DFT results

Calculations on a Ru_i center in tetragonal lead titanium oxide (P4mm) with r2SCAN with HSE06 band edges (remark: further charges may be stable) yield an emission linewidth at 300 K for hole capture by the 0 charge state of 0.40 eV. Calculations on a F_S center in Zn2SeS (P3m1) with r2SCAN with HSE06 band edges yield an E(+/−) - E_VBM of 1.99 eV and an E_CBM - E(+/−) of 0.67 eV. With DD-RSH-CAM, we obtain for a S_i center in Cs2Ni3S4 (P6_3/mmc) (remark: further charges may be stable) an E(0/−) - E_VBM of 0.70 eV and an E_CBM - E(0/−) of 3.58 eV. With r²SCAN, we obtain for a substitutionally disordered alloy of Re0.5Ru0.5 (P6_3/mmc) a ΔH_mix of -64.7 meV per atom, an alloy interaction parameter of -0.259 eV per shared site, a ρ_calc of 16.94 g cm⁻³ and a departure of the cell volume from Vegard's law (positive if larger) of -0.1 %. Calculations on Y5Ir2O12(11-2) surface (C2/m) (outermost layer O, subsurface IrO4) with r²SCAN yield a surface energy of 1.05 J/m². Calculations on Mg2RuH6(110) surface (Fm-3m) (outermost layer half a plane of H, subsurface Mg2RuH2, from the bulk band edges) with r²SCAN yield an ionization potential (IP) of 6.41 eV. Calculations on ThS3 (P2_1/m) with HSE06 yield a calculated Eg (1L) of 2.98 eV. With r2SCAN+rVV10 with HSE06 band edges, we obtain for a Mg_La center in potassium lanthanum sulfide (KLaS2) (R-3m) (optimal growth conditions for forming the defect) an E_form (EF at midgap) of 0.77 eV.